[optB86b-vdW] GaCdIr2 (P4/mmm): mean atomic volume = 15.3 Å³/atom
[DFT (PBEsol)] SnAl4SiTe2 (I-4), with the lattice vectors of Al4SnSiSe2 (remark: doubtful): average ε∞ = 12.06, long-wavelength refractive index n∞ averaged over polarisation directions = 3.473
[DFT (PBEsol)] SnAgZn2Pd4 (P4/mmm), with the lattice vectors of Pd4Zn2InSn: DOS near EF (about ±0.2 eV) = 0.412 states/eV per atom
[DFT (PBEsol)] MoW4Ta2 (R-3m), -0.8% uniaxial strain parallel to [0001] (remark: without LO-TO splitting): highest optical phonon frequency at Γ = 238 cm^-1
[optPBE-vdW] ordered WS1.5Te0.5 (Pm): mean atomic volume = 21.1 Å³/atom
[evGW0@r2SCAN] Sc2Si4O11 (P-1), on the lattice of Al2Si4O11: calculated direct band gap = 7.806 eV
[MACE-MPA-0+D3(BJ) (machine-learned potential)] VBa3Se5 (I4/mcm): lowest ω_opt(Γ) (< 0 if imaginary) = 44.87 cm^-1
[SevenNet-0 (machine-learned potential)] Al2GaIn2N5 (R3m): formation energy from the elements = -0.56 eV per atom
[HSE06 hybrid DFT] NbZr2N (P63/mmc): formation energy from the elements = -0.81 eV per atom
[MACE-MPA-0 (machine-learned potential)] TiTaGe (P-62m): elastic modulus C44 = 126.5 GPa, polycrystalline Poisson's ratio ν (Hill average) = 0.287, vL (polycrystal) = 5.601 km s⁻¹, polycrystalline transverse sound velocity = 3.063 km s⁻¹, θD from elastic constants = 402.7 K
[HSE06 hybrid DFT] CsRb3TlBr5 (P1): polycrystalline transverse sound velocity = 1.264 km s⁻¹, θD from elastic constants = 119.6 K
[r2SCAN meta-GGA] Mg2HgZnTe4 (Pmm2), -0.8% biaxial strain in the (100) plane: calculated energy band gap = 1.47 eV
[optB88-vdW] Zn2Au3Sr (P6/mmm): calculated energy band gap = 0.00 eV
[DFT (PBEsol)] MgAs2 (I4122) (remark: doubtful): low-frequency dielectric constant = 16.2
[OFR2] GaInScMg (Pmmm): formation energy from the elements = -0.42 eV per atom
[MACE-MPA-0+D3(BJ) (machine-learned potential)] SeO2 (selenium dioxide) (P42/mbc), (001) biaxial strain, ε = -2% (remark: without LO-TO splitting): highest optical phonon frequency at Γ = 858 cm^-1